Calculated properties

| compound | system | method | remark | segregation energy at the most stable site, relative to a substitutional site in bulk Cu (negative = favorable segregation) [eV] |
|---|---|---|---|---|
| Pt in fcc Cu at the Σ = 11 symmetric tilt boundary, GB plane (113), rotation axis [1$\bar{1}$0] | one solute atom per 0.85 nm² | RPBE | the same calculation in r2SCAN missed its lab check | -0.09 |